Simulation summary

| Crystal | Symmetry | Case | Theory | Remark | Result |
|---|---|---|---|---|---|
| Ba₃Cu₂O₅ | - | slab model of the (010) surface, about 8 Å thick (on the ordered crystal's own axes), with Ca for the outermost Ba | HSE06 | - | calculated bandgap energy 1.07 eV |
| Sr₂FePtSn₆ | No. 38 | - | r2SCAN | doubtful: it includes the strain energy of another functional's geometry | heat of formation -0.38 eV per atom |